Computed values

Q: What does BEEF-vdW give for BaIr [P63/mmc, hexagonal]?
A: The computed band gap is 0.0 eV.

Q: What does DFT-r2SCAN give for the Ir_Rh defect in CrFeRh4Ga2 [P4/mmm, tetragonal] (1 in 16)?
A: The substitution energy is 0.3 eV.

Task: estimate the DFT-r2SCAN result for Cd substituting for Ga in Nb2GaC [R-3m] (1 in 7).
Answer: substitution energy 0.6 eV

Q: What does WC give for the V_Au× defect (next to 3 Ge) in Ba4Au5Ge3 [Cm, monoclinic] (36-atom cell)?
A: The density of states within about 0.4 eV of the Fermi level is 0.426 states/eV per atom.

Q: What does SOGGA give for the CsScS2 (11-20) surface [P63/mmc, hexagonal] (3.8 Å film)?
A: The computed band gap is 2.7 eV.

Task: estimate the r2SCAN+SOC result for the (100) surface of Pt8PdAl2 [C2/m] (13.3 Å film).
Answer: density of states within about 0.2 eV of the Fermi level 0.737 states/eV per atom

Q: What does MVS give for the (100) surface of Ca3Ir2B [C2/c] (9.0 Å film)?
A: The work function is 3.1 eV.

Q: What does r2SCAN+D3(BJ) give for Rb2LiTiCl6 [P-3m1, trigonal]?
A: The computed widest gap near the Fermi level is 2.261 eV and the computed gap between filled and empty levels is 0.593 eV.